Simulation summary

crystal; case; theory; remark; result
bare (0001)-oriented β-Si3N4 surface; "N atom (in C8H19N2Si; bonded to C and Si, and to Si of the surface; N-C 1.53 Å, N-Si 1.84 Å, N-surface Si 1.77 Å) of reacted SiH2(NHtBu)2 (split into C8H19N2Si (on N and Si), H (on Si) and 2 × H (on N)), coverage 0.67 per nm²"; PBEsol ΔSCF on r²SCAN+rVV10 geometries; "its lab check passed, but had no case like this; the surface is metastable, as it has a lower form; other products may be lower"; "E_B(N 1s) (adsorbate-free surface E_vac = 0, calibrated to one experimental line) 403.47 eV; ΔBE(N 1s) vs. the substrate peak 0.66 eV"
hydroxylated monoclinic HfO2(-111), with 2.3 terminal OH, 2.3 bridging OH and 2.3 H2O per nm²; "N atom (in C4H13N2Si; bonded to 2 C and Si, and to Hf of the surface) of the adsorbed product of the step O-H* + SiH(NMe2)3 → O-SiH(NMe2)2* + HNMe2, coverage 0.76 per nm²"; r²SCAN ΔSCF on r²SCAN+rVV10 geometries; "its lab check passed, but had no case like this; the product may have lower forms"; E_B(N 1s) (adsorbate-free surface E_vac = 0, calibrated to one experimental line) 403.66 eV
hydroxylated anatase TiO2(001) at a terminal OH coverage of 4.7 nm⁻²; N atom (bonded to 2 H and C, and to Ti of the surface) of intact adsorbed aniline, coverage 0.78 per nm²; HSE06 ΔSCF on r²SCAN+rVV10 geometries; the real surface's full reconstruction is left out; E_B(N 1s) (adsorbate-free surface E_vac = 0, calibrated to one experimental line) 405.75 eV
O-covered Mo(110) (0.50 ML, threefold sites, 2×1); "N atom (in C9H24N3Zr; bonded to 2 C and Zr; one of 2 alike) of reacted Zr(NEtMe)4 (split into C9H24N3Zr (on Mo and O) and C3H8N (on Mo)), coverage 0.55 per nm²"; PBEsol ΔSCF on r²SCAN+rVV10 geometries; "its lab check passed, but had no case like this; other products may be lower"; E_B(N 1s) (E_F = 0, calibrated to one experimental line) 397.75 eV